Simulation summary

When a slab model of the monoclinic ZrO2 (100) surface (P21/c, free-standing, 6 cation layers) (after adsorption of 3 H2O per 28 Å² on each of the two surfaces) is calculated with r2SCAN+rVV10 (remark: not checked against measurements), the surface stress along the cell's 5.23 Å edge (positive if tensile) is -0.70 N/m, the surface stress perpendicular to the cell's 5.23 Å edge (positive if tensile) is 0.86 N/m and the magnitude of the shear surface stress along the cell's 5.23 Å edge is 0.00 N/m.